zinc-blende GaAs, (H_i–B_Ga) defect complex, charge 0, spin 1/2, about C3v symmetry, nucleus: As with 1 H at 2.02 Å and 3 Ga at 2.42 to 2.43 Å, with the most spin | DD-PBE0 on HSE06 geometries (remark: the isotropic part lacks core polarization) | isotropic ⁷⁵As hyperfine coupling a 186 MHz | axial ⁷⁵As hyperfine coupling b (A∥ = a + 2b) 193 MHz